r²SCAN+rVV10 predicts that Mg(ClO3)2·2H2O in P21/c, no. 14 has a depth of the monolayer conduction band minimum below the vacuum level of 0.99 eV, a monolayer thickness between outermost atomic centers of 4.61 Å, an interlayer distance in the bulk crystal of 6.17 Å and a closest interlayer contact distance of 1.82 Å.
r²SCAN+rVV10 predicts that LiSnI3 in Cmc21 has a depth of the monolayer conduction band minimum below the vacuum level of 3.56 eV, a monolayer thickness between outermost atomic centers of 8.60 Å, an interlayer distance in the bulk crystal of 11.53 Å and a closest interlayer contact distance of 4.21 Å.